{"formula": "Pnma LaYO3(100) on top of Pm-3m BaZrO3(110)", "xc": "r2SCAN+rVV10", "work of separation [J/m²]": 2.70, "shortest distance across [Å]": 2.11, "interface dipole [eV]": -0.37}
{"formula": "F-43m CdS(110) on Fd-3m Ge(110), fit 3", "xc": "r2SCAN+rVV10", "remark": "this method missed its lab check", "valence offset (film less substrate) [eV]": -1.90, "conduction offset (film less substrate) [eV]": -0.75, "observed": "the interface of Ge with CdS: valence band offset = 1.75 eV (Ge's edge is the higher, (10-10) face, no intralayer, Ge overlayer on CdS, photoemission), conduction band offset = 0 eV (in size, amorphous Ge on cleaved CdS, photoemission)"}